Task: estimate the r²SCAN result for an Si2=N• dangling bond near the Si3N4/polar Al0.25Ga0.75N interfaces (3.3 Å into the amorphous Si3N4 from interface 2, the N face, (000-1), of Al0.25Ga0.75N against Si3N4, total charge 0, reaction: N• + H2 → N-H + H) (remark: one path at one site in one model; the released atom ends up bonded, not free; more than one step, with one saddle converged; the reactants have a lower arrangement; not checked against measurements).
Answer: ETS − EIS 0.39 eV

Q: What does scalar-relativistic r2SCAN give for the isolated neutral Be–V diatomic system (μ < 0 if V is δ−, lowest-energy electronic solution found)?
A: The dipole moment at a separation of 0.07 Å is 1.45 D, the dipole moment at a separation of 0.1 Å is 1.42 D, the dipole moment at a separation of 0.125 Å is 1.27 D, the dipole moment at a separation of 0.15 Å is 1.12 D, the dipole moment at a separation of 0.2 Å is 1.75 D and the dipole moment at a separation of 0.25 Å is 2.21 D.

Q: What does optB88-vdW on rev-vdW-DF2 geometries give for an ordered monolayer of the alkyne C10H18 (R-C≡CH → RCC* + ½ H2, R = octyl) on bare Cu(111) (4.55 molecules per nm², 1 per cell) (remark: this kind of calculation missed its lab check; such changes were mostly too negative; noisy by about 0.05 eV)?
A: The Φ_coated − Φ_uncoated is -1.98 eV.

Task: estimate the HSE result for N occupying the oxygen site in amorphous 1:3:2 In-Ga-Zn oxide (O site, originally CN = 3 with r(O–Ga) = 1.84, 1.85 Å and r(O–Zn) = 1.99 Å) (remark: a learned potential made the glass; not checked against measurements, and a related check on crystals missed; a single hole may be bound too weakly; one site in one model).
Answer: effective two-electron correlation energy (U_eff) 0.22 eV

Task: estimate the LC-ωPBE-D3(BJ)/SMD//B3LYP-D4 result for the aqueous cleavage of the Si-N bond of Si(OH)2-NH in the ring Si(OH)2NH(SiH2NH)3 (a cluster model of silicon nitride) by water (3 further explicit waters, in pure water, associative path) (remark: this method missed its lab check).
Answer: relative Gibbs energy of the post-reaction complex (25 °C, separated reactants as zero) -8.7 kJ/mol

Task: estimate the r2SCAN ΔSCF on HSE06 geometries result for an O atom (bonded to 2 Ge at 1.79 to 1.80 Å with an angle of 135°; 0.8 Å into the Ge from the interface) in a stack of GeO2 on Ge(001) (remark: atoms' shifts narrowly missed their lab check; one small model of the interface; includes this model's interface dipole).
Answer: O 1s binding energy shift relative to the average inside the amorphous GeO2 -1.12 eV

Task: estimate the rev-vdW-DF2 result for acac* → CH3C(O)CC(CH3)O* + H* on Al/Ni-terminated NiAl(110) (acac: acetylacetonate) (remark: not checked against measurements).
Answer: surface reaction energy ΔE, each adsorbate in its own cell -0.05 eV

Q: What does r2SCAN with spin–orbit coupling + Boltzmann transport with a constant relaxation time give for AgMo6Te6 (C2/m) (r2SCAN structure, axes b < c < a) (remark: the same calculation in r2SCAN missed its lab check on Hall coefficients for a constant mean free path; without dispersion, so weakly bound layers or chains may lie too far apart; the mean Hall coefficient's sign depends on the scattering that is assumed; so anisotropic that a polycrystal's value can lie far from the mean)?
A: The orientation-averaged normal Hall coefficient at 295 K (low field, negative for n-type conduction) is -3.75 ×10⁻¹⁰ m³/C.

Task: estimate the r2SCAN-D4//ωB97X-D3(BJ) result for the gas-phase silylation Cu(hfac)(vtms) + SiH4 → Cu(SiH3)(vtms) + Hhfac (Hhfac: hexafluoroacetylacetone (enol), hfac: hexafluoroacetylacetonate, vtms: vinyltrimethylsilane, SiC5H12) (remark: not checked against measurements).
Answer: enthalpy of reaction at 298 K 159.0 kJ/mol

Task: estimate the r2SCAN + Boltzmann transport with a constant mean free path result for Mg5In2 (Ibam) (r2SCAN structure, axes c < a < b) (remark: not checked against measurements).
Answer: three-axis-averaged transverse orbital Δρ/ρ(0) at Bℓ = 100 T nm (ℓ the mean free path) 4.7 %, three-axis-averaged transverse orbital Δρ/ρ(0) at Bℓ = 1000 T nm (ℓ the mean free path) 80 %, orbital Δρ∥/ρ0 averaged over three axes at Bℓ = 100 T·nm 2.4 % and orbital Δρ∥/ρ0 averaged over three axes at Bℓ = 1000 T·nm 28 %

Q: What does r2SCAN+rVV10 give for monoclinic (P21/c) Hf0.5Zr0.5O2 where V occupies 6.25% of the cation sites and N occupies 3.12% of the anion sites (zero pressure, one Hf15Zr15V2O62N2 SQS)?
A: The average effective coordination number of V is 3.1, the d_mean(V), bond length is 1.771 Å, the average effective coordination number of Hf is 6.7, the d_mean(Hf), bond length is 2.128 Å, the average effective coordination number of Zr is 6.7 and the d_mean(Zr), bond length is 2.137 Å.

Q: What does ωB97M-V/C-PCM//B3LYP-D4 give for the aqueous reaction NH3 + Si(OH)(OSiH3)3 → Si(OH)(NH2)(OSiH3)2 + SiH3(OH) (undissociated molecules at 1 mol/L in pure water, no explicit solvent) (remark: checked against only a few measurements)?
A: The Gibbs free energy change for the reaction at 25 °C is 55.4 kJ/mol.

Q: What does rev-vdW-DF2//r2SCAN+rVV10 give for the reaction Ga (adatom) + Si (top layer) → Ga (top layer) + Si (adatom) (an adatom's exchange into the top layer) on clean Si(001)-2×1, strained by −3.0% in its plane (2.22 nm² cell) (remark: not checked against measurements; a bare dimer is flat rather than buckled in some state; a structure isn't fully relaxed)?
A: The barrier height is 1.19 eV and the reverse reaction barrier is 0.49 eV.

Q: What does RPBE//rev-vdW-DF2 give for the reaction Ir(EtCp)(chd)* → Ir(cyclo[C(CHCH3)CHCHCHCH])(chd)* + H* on Ir(111) (chd: 1,3-cyclohexadiene) (remark: this method puts whole depositions too far uphill)?
A: The surface reaction energy ΔE, each adsorbate in its own cell is -1.42 eV.

Q: What does HSE06 on r2SCAN+rVV10 geometries give for layered hexagonal phase of AlN containing magnesium at 16.7% and titanium at 16.7% of the cation sites, constrained to stay flat (zero pressure, one Al32Mg8Ti8N48 SQS) (remark: not checked against measurements)?
A: The energy referenced to the wurtzite polymorph is 77.3 meV per formula unit.

Task: estimate the ωB97M-V//PBE0-D3(BJ) result for the gas-phase reaction SeH(NEt2) → SeH(NHEt) + C2H4 (remark: not checked against measurements).
Answer: reaction enthalpy at 298 K 82.0 kJ/mol, ΔrG (298 K, 1 bar) 31 kJ/mol, ΔrG (500 K, 1 bar) -4 kJ/mol and ΔrG (700 K, 1 bar) -38 kJ/mol